DFT results

SCAN+rVV10 predicts that Au2BiIn2Sb in P-4m2 (+3% (001) biaxial strain) has a computed energy band gap of 0.00 eV.
DFT (LDA) gives Ba3Nb2O9Sr in P-3m1 (+2.4% (0001) biaxial strain) a computed energy band gap of 2.72 eV.
r²SCAN+D3(BJ)-ATM predicts that AsGaIn3Sb3 in Pm has a computed energy band gap of 0.00 eV.
hybrid DFT (HSE06) gives Al2N4ScY in R3m (-0.8% (10-10) biaxial strain) a computed energy band gap of 1.26 eV.
As measured, unstrained O2Zr (phase not stated) has a band gap of 5.8 eV. hybrid DFT (HSE06) gives anatase-type O2Zr in I4_1/amd (+1.2% (110) biaxial strain) a computed energy band gap of 5.59 eV.
hybrid DFT (HSE06) gives AsNiS in Pmn2_1 a computed energy band gap of 0.00 eV.
HISS+SOC gives CaRu2SiP in I4mm a computed energy band gap of 0.00 eV.
hybrid DFT (HSE06) predicts that BeCd2S4Zn in P-42m has a computed energy band gap of 2.97 eV.